Simulation summary

Within LC-ωPBE-D3(BJ)/SMD//B3LYP-D4, the aqueous cleavage of the Si-O bond of Si(OH)2-O in the ring Si(OH)2O(SiH2O)3 (a cluster model of SiO2) by water (helped by H3PO4) (3 further explicit waters, etchant at 1 mol/L, associative path) (remark: this method missed its lab check; the change with temperature is unreliable) is found to have a base-10 logarithm of the per-bond Eyring rate in s⁻¹ at 80 °C and an etchant concentration of 1 mol L⁻¹ of -2.9 and a base-10 logarithm of the per-bond Eyring rate in s⁻¹ at 160 °C and an etchant concentration of 1 mol L⁻¹ of -2.3.
Within r2SCAN-D4/SMD//B3LYP-D4, the aqueous cleavage of the Si-O bond of Si(CH3)-O at a corner of the cage Si4O6, whose other corners bear H (a cluster model of a low-k organosilicate) by water (helped by H3PO4) (3 further explicit waters, etchant at 1 mol/L, direct path with no adduct) (remark: this method missed its lab check; the change with temperature is unreliable) is found to have a base-10 logarithm of the per-bond Eyring rate in s⁻¹ at 80 °C and an etchant concentration of 1 mol L⁻¹ of 1.2 and a base-10 logarithm of the per-bond Eyring rate in s⁻¹ at 160 °C and an etchant concentration of 1 mol L⁻¹ of 1.5.